tetragonal TiTa2W3 (space group No. 123); PBEsol; lowest optical-branch frequency at the BZ center (negative for an imaginary mode): 64.25 1/cm
NaTlSe2 (space group R3m); PET-OMat-S (machine-learned potential); lowest optical-branch frequency at the BZ center (negative for an imaginary mode): 44.20 1/cm
monoclinic CaTiF6 (space group No. 12); PBEsol; lowest optical-branch frequency at the BZ center (negative for an imaginary mode): 19.77 1/cm; mean electronic dielectric constant ε∞: 2.154; mean long-wavelength refractive index: 1.468
orthorhombic NiGe (space group No. 59); HSE06; lowest optical-branch frequency at the BZ center (negative for an imaginary mode): 96.45 1/cm
rhombohedral CuZn5 (space group No. 155); optB88-vdW; lowest optical-branch frequency at the BZ center (negative for an imaginary mode): 138.0 1/cm
rhombohedral GaAlO3 (space group No. 160), pressure: 2 GPa; rev-vdW-DF2; lowest optical-branch frequency at the BZ center (negative for an imaginary mode): 128.7 1/cm; lattice thermal conductivity parallel to c (300 K): 6.670 W/m-K
tetragonal B2PAs (space group No. 115); PBEsol; lowest optical-branch frequency at the BZ center (negative for an imaginary mode): 245.2 1/cm; orientation-averaged phonon thermal conductivity at 300 K: 407.5 W/m-K; κL perpendicular to c at 300 K: 437.1 W/m-K; lattice thermal conductivity parallel to c (300 K): 348.4 W/m-K; directionally averaged lattice thermal conductivity at 300 K without isotope scattering: 438.9 W/m-K
trigonal BaSr3Al8 (space group No. 156); PET-OMat-S (machine-learned potential); lowest optical-branch frequency at the BZ center (negative for an imaginary mode): 81.84 1/cm
tetragonal HfZr3Zn2 (space group No. 99); HSE06; lowest optical-branch frequency at the BZ center (negative for an imaginary mode): 82.57 1/cm
trigonal CsNaPH (space group No. 156); PBEsol; lowest optical-branch frequency at the BZ center (negative for an imaginary mode): 84.17 1/cm; mean electronic dielectric constant ε∞: 4.915; mean long-wavelength refractive index: 2.217
tetragonal Pt3Ni2Au (space group No. 123); HISS (remark: doubtful); lowest optical-branch frequency at the BZ center (negative for an imaginary mode): -320.8 1/cm
cubic ZnNbCu4 (space group No. 216), same cell size and shape as MgNbCu4; r²SCAN; lowest optical-branch frequency at the BZ center (negative for an imaginary mode): 72.76 1/cm
hexagonal SrMgGa4 (space group No. 187); PET-OMAD-S (machine-learned potential); lowest optical-branch frequency at the BZ center (negative for an imaginary mode): 79.29 1/cm
tetragonal Fe4Al3GaGe4 (space group No. 107); HSE06; lowest optical-branch frequency at the BZ center (negative for an imaginary mode): 135.4 1/cm
monoclinic NbMoSi4 (space group No. 12), pressure: 6 GPa; SevenNet-l3i5 (machine-learned potential); lowest optical-branch frequency at the BZ center (negative for an imaginary mode): 166.8 1/cm
orthorhombic TiGe (space group No. 63), same cell size and shape as ZrGe; MACE-MPA-0 (machine-learned potential); lowest optical-branch frequency at the BZ center (negative for an imaginary mode): 88.56 1/cm